DFT results

## Er3O4Cl (space group Cmcm)
HSE06, on the structure from r2SCAN, of the electrons alone, at long wavelengths results
HSE06 refractive index: 1.849
HSE06 birefringence: 0.026

## RbY3Te4 (space group P63/mmc)
r2SCAN+rVV10 results
net spin moment: 0.00 μB per atom

## ZrTaSb (space group I4/mmm, #139)
r2SCAN, for the best-conducting or the mean polarisation results
remark: above a zero of ε1 at 0.74 eV that is too damped to count
lowest plasmon energy for the most conductive or the average polarisation: 18.54 eV

## perovskite cadmium metastannate
r2SCAN results
κ$_{L}$ along a at 300 K (BTE, r2SCAN): 3.95 W m⁻¹ K⁻¹
BTE-calculated b-direction phonon thermal conductivity κ$_{ph}$ at 300 K in r2SCAN: 4.40 W m⁻¹ K⁻¹
c-axis phonon thermal conductivity κ$_{ph}$ at T = 300 K (Boltzmann transport equation, r²SCAN meta-GGA): 3.83 W m⁻¹ K⁻¹
κ-weighted median phonon MFP (r2SCAN, BTE, 300 K): 32.4 nm
isotopically pure average lattice thermal conductivity at 300 K (r2SCAN, BTE): 4.10 W m⁻¹ K⁻¹
four-phonon (4ph) share of scattering among the phonons responsible for heat transport at 300 K from the Peierls–Boltzmann equation in r2SCAN: 24.7 %

## SrIrSi$_{3}$ (space group I4mm, #107)
r2SCAN results
E$_{form}$: -0.65 eV per atom

## α-diiron trioxide, (11$\bar{2}$0)-oriented surface
r2SCAN+U results
surface formation energy: 1.51 J m-2
measured: Fe2O3 (R-3c): mean surface energy 1.357 J/m²

## ScAl$_{2}$Ge$_{2}$ (space group P$\bar{3}$m1, #164)
r2SCAN results
rms Fermi velocity: 6.59 10⁵ m/s
plasma frequency for light polarized along a: 5.42 eV
b-axis plasma energy ħω_p: 5.42 eV
plasma frequency ω$_{p}$ along c: 1.49 eV

## KV$_{3}$O$_{7}$ (space group Pmmn, #59)
r2SCAN results
calculated bandgap: 0.00 eV

## RbLa$_{3}$Se$_{4}$ (space group P6$_{3}$/mmc, #194)
phonons alone in r2SCAN, at 300 K results
electron mean free path λ at 300 K (r2SCAN): 4.3 nm

## BaAg$_{4}$Te$_{3}$ (space group Cmcm, #63), element: Te
r2SCAN+rVV10, harmonic results
lowest Γ-point optical phonon frequency (r2SCAN, negative if imaginary): 14 cm⁻¹
highest zone-centre mode frequency from r²SCAN, neglecting LO–TO splitting: 167 cm⁻¹
lowest cell-doubling phonon frequency (r2SCAN, negative if imaginary): -21 cm⁻¹
ω$_{max}$ (r2SCAN): 168 cm⁻¹

## LaZrIr (space group P4/nmm, #129)
PBEsol results
bulk elastic modulus: 102 GPa

## Sc$_{2}$In$_{4}$O$_{9}$ (space group P$\bar{3}$c1, #165), temperature: 300, mass of: Sc, mass: 114.8
Boltzmann equation in r2SCAN, with Sc's mass set to 114.8 results
wave-like tunneling fraction of the lattice thermal conductivity at 300 K from the Boltzmann transport equation in r2SCAN with the mass of one element altered: 5.99 %
four-phonon contribution to the total scattering rate of heat-carrying phonons at 300 K with one element's mass modified (BTE, r2SCAN): 4.9 %
κ-weighted median phonon MFP at 300 K with mass substitution on one element (Boltzmann transport, r2SCAN meta-GGA): 100.6 nm
a-axis lattice thermal conductivity κ$_{lat}$ at 300 K with mass substitution on one element (r2SCAN, phonon BTE): 12.83 W m⁻¹ K⁻¹
b-axis lattice thermal conductivity at 300 K (BTE, r2SCAN) with the atomic mass of one element changed: 12.83 W m⁻¹ K⁻¹
phonon thermal conductivity in the c direction at 300 K from the BTE with r2SCAN force constants and one element assigned a different mass: 13.33 W m⁻¹ K⁻¹

## Cd$_{4}$GeSe$_{6}$ (space group Cc, #9)
Boltzmann equation in r2SCAN results
relative coherence contribution to the lattice thermal conductivity at 300 K (BTE, r2SCAN): 14.10 %
anisotropy factor κ$_{lat}$(max)/κ$_{lat}$(min) at T = 300 K from the BTE with the r2SCAN meta-GGA: 1.20
κ$_{lat}$ along the lowest-conductivity axis (T = 300 K, BTE, r²SCAN): 0.86 W m⁻¹ K⁻¹
average phonon linewidth-to-frequency ratio at 300 K from the Boltzmann transport equation with r2SCAN: 2.88 %
Tr(κ$_{L}$)/3 at 300 K from DFT (r2SCAN) and the Boltzmann transport equation: 0.96 W m⁻¹ K⁻¹

## Tm$_{2}$CdGe$_{2}$ (space group P4/mbm, #127), (310)-oriented surface
r2SCAN results
E$_{vac}$ − E$_{F}$: 3.78 eV

## zincblende magnesium selenide
HSE06 results
calculated bandgap: 3.62 eV
measured: band gap 4.0 eV (zincblende)

## Ti3TaC4 (space group Pm-3m)
the bands' velocities (r2SCAN, with PBEsol's spin-orbit correction) results
intraband plasma energy at the r2SCAN level: 5.19 eV

## chalcopyrite copper gallium ditelluride, temperature: 300, bands: hse06, carriers: electrons, doping: 19
strained cells' levels (r2SCAN, without spin-orbit coupling) results
conduction-band deformation potential: 7.0 eV

## Ba$_{2}$Mn$_{2}$Sb$_{2}$O (space group P6$_{3}$/mmc, #194)
r2SCAN+rVV10 results
net spin moment: 0.00 μB per atom

## MnFe$_{4}$ (space group Fmmm, #69), (001)-oriented surface
r2SCAN results
surface formation energy: 2.12 J m-2

## BiInSe$_{3}$ (space group P2$_{1}$/m, #11), (100)-oriented surface
r2SCAN+rVV10 results
E$_{vac}$ − E$_{VBM}$: 5.91 eV

## MgCdTe$_{2}$ (space group R3m, #160)
r2SCAN+rVV10 results
rigidity modulus: 13 GPa
modulus of elasticity in tension: 36 GPa

## tetragonal caesium azide (space group I4/mcm, #140)
r2SCAN results
rigidity modulus: 6 GPa
modulus of elasticity in tension: 17 GPa

## InPd$_{4}$Rh$_{2}$NdB (space group P4mm)
r2SCAN, with independent particles results
imaginary refractive index k of the film at 365 nm: 2.59
film RI at 365 nm: 2.22

## CsCuMgS2 (space group Cmme)
TASK results
excess of the minimum direct energy gap over E$_{g}$ (DFT, TASK functional): 0.00 eV